Computed values

With RPBE, we obtain for the (10-11) surface plane of Ca2Rh3Si [R-3m] an energy of nitrogen adsorption with the revised Perdew–Burke–Ernzerhof (RPBE) functional of -0.01 eV.
Calculations on the (131) surface plane of TlDy6S4 [C2/m] with RPBE yield an energy of nitrogen adsorption with the revised Perdew–Burke–Ernzerhof (RPBE) functional of -2.24 eV.
Calculations on the (131) surface plane of Zr2ZnIn3 [Cmmm] with RPBE yield an energy of nitrogen adsorption with the revised Perdew–Burke–Ernzerhof (RPBE) functional of -1.40 eV.
Calculations on the (010) surface plane of FeCo6 [C2/m] with RPBE yield an energy of nitrogen adsorption with the revised Perdew–Burke–Ernzerhof (RPBE) functional of -0.39 eV.
With RPBE, we obtain for the (100) surface plane of LiSc3Se4 [I4/mmm] an energy of nitrogen adsorption with the revised Perdew–Burke–Ernzerhof (RPBE) functional of 0.87 eV.
Calculations on the (001) surface plane of Co4InGe6 [I-42m] with RPBE yield an energy of nitrogen adsorption with the revised Perdew–Burke–Ernzerhof (RPBE) functional of 0.85 eV.
Calculations on the (0001) surface of BaCu2Ga [R-3m] with RPBE (remark: relaxed again to a volume 9% larger than its try's) yield an energy of nitrogen adsorption with the revised Perdew–Burke–Ernzerhof (RPBE) functional of -0.15 eV.
With RPBE, we obtain for the (210) surface of CoNiSi [Pnma] an energy of nitrogen adsorption with the revised Perdew–Burke–Ernzerhof (RPBE) functional of 0.28 eV.